We ran DFT-r2SCAN on Sr3SnSe4 (space group Cmmm) and found that its E_form is -1.86 eV atom⁻¹. When MgPbC4N4S4 (space group I-4) is calculated with r2SCAN+rVV10+SOC, the E_form is -0.16 eV atom⁻¹. When MnCr2S4 (space group P-1) is calculated with DFT-PBEsol, the E_form is -0.71 eV atom⁻¹. We ran DFT-PBEsol on CuAlO2 (space group R-3m) and found that its E_form is -1.88 eV atom⁻¹. We ran PET-MAD-S 1.6 (machine-learned potential) on Nb3Ir (space group Pm-3n) and found that its E_form is -0.46 eV atom⁻¹. When Mg2ZrO4 (space group C2/m) is calculated with DFT-PBEsol, the E_form is -2.99 eV atom⁻¹. We ran PET-MAD-S 1.6 (machine-learned potential) on Hf2TaN3 (space group Immm) and found that its E_form is -1.62 eV atom⁻¹. We ran vdW-DF3-opt2 on BaAuSn3 (space group I4mm) and found that its E_form is -0.56 eV atom⁻¹.